compound & case & method & remark & log10 of the uptake rate on TiN(100) over that on Si3N4 (250 °C) & log10 of the uptake rate on TiN(100) over that on Si3N4 (350 °C) \\
\hline
bare TiN(100) substrate compared with an amorphous Si$_3$N$_4$ substrate exposing 4.3 NH$_2$ and 4.3 NH sites per nm² & initial uptake of bis(ethylcyclopentadienyl)ruthenium after the inhibitor 1,3-dimethylimidazol-2-ylidene (100 Pa; a full layer wherever it stays), precursor partial pressure 10 Pa & transition-state theory on r2SCAN+rVV10 (no better than guessing on published processes) & this method missed its lab check on sticking probabilities; first steps on ideal surfaces, not a film's selectivity; one patch of a glass that a learned potential made; the slab has a lower form; this approach missed its lab check on selectivity; uptake on Si3N4 is rough; uptake on TiN(100) is rough & 4.5 & 3.9 \\